Computed values

Crystal & System & Method & Remark & Energy of the transition state relative to the neutral site alone and NH3 in the gas [eV] \\
\hline
ordinary bond between two As atoms in the near-interface region of Al$_2$O$_3$ on (001)-oriented, As-terminated In$_{0.5}$Ga$_{0.5}$As & 1.2 Å into the In0.5Ga0.5As from interface 1, the upper As-terminated (001) face of In0.5Ga0.5As against Al2O3, total charge 0, reaction: among the atoms of As-As + NH3, a step that breaks As-Al, O-Al and N-H and forms As-H & r2SCAN & one path at one site in one model; a more direct path may be much lower; not checked against measurements & 0.96 \\
near-interface V_O, SiO$_2$ on Si-strained Si$_{0.75}$Ge$_{0.25}$(001) & 2.0 Å into the amorphous SiO2 from interface 1, total charge 0, reaction: Si-Si + NH3 → Si-NH2 + H-Si & HSE06 & one path at one site in one model; an end point may not be fully relaxed; more than one step, with one saddle converged; not checked against measurements & 1.07 \\